{"compound": "Zr4In2N", "space_group": "I41/amd", "system": "(001) surface", "method": "DFT-r2SCAN", "remark": "on (001), next to Zr", "dissociative chemisorption energy of NH3 with fragments on neighbouring sites at the r²SCAN level [eV]": -0.89}